First-principles data

- Ru(acac)2(CO)2 adsorbed on Ru(10-15) precovered with 8.9 H per nm², 1.69 nm² cell, acac: acetylacetonate: RPBE//rev-vdW-DF2 (remark: the same calculation in rev-vdW-DF2 missed its lab check on clean surfaces) chemisorption or physisorption energy (negative if bound) 0.90 eV
- Ir(C2H4)2(acac) on Ir(111) with 6.2 CH3 nm⁻² preadsorbed, 1.61 nm² cell, acac: acetylacetonate: optB88-vdW//rev-vdW-DF2 (remark: the same calculation in rev-vdW-DF2 missed its lab check on clean surfaces) chemisorption or physisorption energy (negative if bound) -0.98 eV
- Rh(acac)(CO)2 adsorbed on the (111) surface of Rh precovered by Zn at 15.9 per nm², 1.57 nm² cell, acac: acetylacetonate: rev-vdW-DF2 (remark: this method missed its lab check on clean surfaces) chemisorption or physisorption energy (negative if bound) -0.86 eV